First-principles data

antipolar orthorhombic (Pbca) ZrO2 where Y occupies 6.25% of the cation sites and the O sublattice has 1.56% compensating and 1.56% uncompensated vacancies, no applied stress, one SQS realization with cell contents Zr30Y2O62 by r2SCAN+rVV10 => mean Bader charge of Y 2.23 e, mean Bader charge of Zr 2.65 e, mean Bader charge of O -1.35 e
baddeleyite-type HfO2, Ti interstitial, at the lowest point of the migration energy curve by DFT-r2SCAN (remark: not checked against measurements) => lowest principal value of the elastic dipole (positive if it expands the crystal) (charge +2, Fermi level at the valence band top) -1.3 eV, middle principal value of the elastic dipole (positive if it expands the crystal) (charge +2, Fermi level at the valence band top) 9.8 eV, highest principal value of the elastic dipole (positive if it expands the crystal) (charge +2, Fermi level at the valence band top) 21.7 eV
Ti(OMe)4 adsorbed on TiN(111), with a full layer of NH in the places of the next N, molecular adsorption, coverage 1.08 nm⁻² by r2SCAN+rVV10 (remark: an idealized termination) => net Bader charge on the adsorbate -0.01 e, work function change on adsorption -0.51 eV
H-terminated Si(111), reaction SiH3(g) + H* → SiH4(g) (abstraction by a radical) at a surface Si atom, lateral cell size 1.15 nm² by r2SCAN+rVV10 => zero-point correction to the adsorption energy before reaction 0.02 eV, zero-point correction to the reaction energy (from the separated reactants to the separated products) 0.06 eV
gaseous Ru(CO)(NH3), name: ammine(carbonyl)ruthenium by PBE0-D3(BJ)//ωB97X-D3(BJ) (remark: the singlet is spin-contaminated, so the true gap is probably about twice this) => electronic energy of the singlet relative to the triplet 0.34 eV
heterostructure of SiO2 on 4H-SiC with (11-20) substrate orientation, Si atom (bonded to 1 O at 1.67 Å and 3 C at 1.81 to 1.92 Å; 1.8 Å from the defect's centre; 0.8 Å into the 4H-SiC from the interface) at a C dangling bond (backed by three Si) (charge -1; 0.8 Å into the 4H-SiC from the interface) in a stack by HSE06 ΔSCF (remark: atoms' shifts narrowly missed their lab check; one small model of the interface; the frozen core made Si's shifts 12% too large in test molecules) => core-level Si 2p binding-energy shift (relative to the mean line inside the 4H-SiC without the defect) -0.45 eV
IrAl (Pm-3m), freestanding 0.44-nm-diameter nanowire oriented along the [111] direction, 6-atom Al3Ir3 repeat unit, axial transport at 300 K by RPBE on rescaled r2SCAN geometries (remark: not checked against measurements) => ballistic conductance 2.33 G₀, ballistic conductance per cross-sectional area 1.14 ×10¹⁵ S/m², ratio to the bulk's ballistic conductance per area 3.49, ratio to the bulk's conductivity (at the same constant relaxation time) 2.10, share of the ballistic conductance in the majority spin channel 43 %
gaseous ScBr, name: scandium monobromide by ωB97X-D3(BJ) (remark: a ground state's spin is unsure) => zero-point energy 0.019 eV, harmonic wavenumber 314 cm-1
cleavage of iodine from surface-bound SiFI, with SiF and I both staying adsorbed, on C54-TiSi2(111) terminated by silicon by harmonic transition-state theory on optB88-vdW//rev-vdW-DF2 (remark: the same calculation in rev-vdW-DF2 missed its lab check on barriers; the saddle has no imaginary mode on a rigid slab) => log10 of the forward rate constant in s⁻¹ (200 °C) 8.1, log10 of the forward rate constant in s⁻¹ (300 °C) 8.9, log10 of the forward rate constant in s⁻¹ (400 °C) 9.4, log10 of the backward rate constant in s⁻¹ (300 °C, per site at unit coverages) 9.4
a-InGaZnO (In:Ga:Zn = 3:2:1), O atom (bonded to 1 In, 2 Ga and 1 Zn; 2.38 Å from the defect) at an O vacancy holding one H (charge -1; as H on metal; the missing O was bonded to 2 In and 2 Ga; nearest metals Ga at 2.0 Å, In at 2.1 Å, In at 2.2 Å, Ga at 2.2 Å and In at 3.5 Å) by DFT-r2SCAN (remark: not checked against measurements; a learned potential made the glass; metals trap two of the electrons, and in HSE06 such forms are almost never as stable as charge +1; without the cell's charged background, about 0.2 eV higher per unit of positive charge; with the core hole its sign may differ) => initial-state O 1s binding-energy shift (relative to its element's mean in the defect-free film) -0.18 eV, initial-state O 1s binding-energy shift (relative to the same atom without the defect) -0.33 eV
amorphous Al2O3 with 7.2 OH/nm², reaction O-H* + MoO2Cl2 → O-MoO2Cl* + HCl at a full inhibitor layer of 1,2-ethanedithiol (bound by ethanedithiol + OH* → C2H5S2* + H2O; 2.7 per nm²), less one molecule per cell,, 1.11 nm² surface unit cell, gas-phase pressure of 10 Pa by transition-state theory on ωB97M-V//r2SCAN+rVV10 (remark: not checked against measurements; one patch of a glass that a learned potential made; the slab has a lower form; with estimated vibrations) => log10 of the rate constant of the reaction from the adsorbed state in s⁻¹ (400 °C) 4.4
an extra Sn atom in amorphous Si3N4, mean over cells' lowest sites by DFT-r2SCAN (remark: not checked against measurements; a learned potential made the glass; the guest binds to a flaw of the glass in some cells; charge or spin leaves the guest in some cells; an electronic state is unsure; a charge between them is left out, as it didn't stay on the guest; inside a band) => transition level above valence band (+4/+2) -0.46 eV
reaction N(CH3)2* + NH3* → HN(CH3)2* + NH2* on Mo/N-terminated β-Mo2N(001) by r2SCAN+rVV10//rev-vdW-DF2 (remark: the same calculation in rev-vdW-DF2 missed its lab check; the program warned about an electronic state) => activation barrier from the separately adsorbed reactants 0.11 eV
a-Si3N4 with an areal density of 4.3 per nm² for NH2 and 4.3 per nm² for NH, reaction N-H* + Ru(tmm)(CO)3 → N-Ru(CO)3(tmm·H)* (Ru(tmm)(CO)3 = tricarbonyl(trimethylenemethane)ruthenium) at a full inhibitor layer of butanal (bound by butanal → C4H8O*; 0.9 per nm²), 1.16 nm² surface unit cell, gas-phase pressure of 10 Pa by transition-state theory on ωB97M-V//r2SCAN+rVV10 (remark: not checked against measurements; from a constrained structure, not a true saddle; its edge-sharing tetrahedra may be unusually reactive; one patch of a glass that a learned potential made; the slab has a lower form; the true top may be higher; with estimated vibrations) => Arrhenius activation energy of the reaction from the adsorbed state (250 °C) 1.12 eV, log10 of the rate constant of the reaction from the adsorbed state in s⁻¹ (250 °C) 2.4, log10 of the reverse rate constant in s⁻¹ (250 °C) 5.5, log10 of the forward rate per site in s⁻¹, ignoring the reverse reaction (250 °C) -4.1
β-Ga2O3(100) slab in vacuum (6 cation layers, bulk space group C2/m), bare surfaces, 2 × 1 lateral supercell, indices for lattice parameters 12.2, 3.0 and 5.8 Å by r2SCAN+rVV10 (remark: not checked against measurements) => effective coordination number in cation layer 1 (counted from the surface, mean of both faces) 4.5, effective coordination number in cation layer 2 (counted from the surface, mean of both faces) 4.9, effective coordination number in cation layer 3 (counted from the surface, mean of both faces) 4.9
thermal AB-cycle ALD of MoSi2 (A = MoBr4, B = SiH2I2) on Si-terminated tetragonal MoSi2(112), doses: 10 Pa for 2 s then 100 Pa for 10 s, with 5 s purges by a mean-field microkinetic model on optB88-vdW//rev-vdW-DF2 (worse than guessing on published processes) (remark: this model missed its lab check; growth from the precursor alone may be false; some by-products' volatility is assumed; no growth of MoSi2; that may be false, as this functional puts deposition too far uphill) => net Mo growth per cycle (300 °C) 0.00 atoms/nm², net Si growth per cycle (300 °C) 0.00 atoms/nm²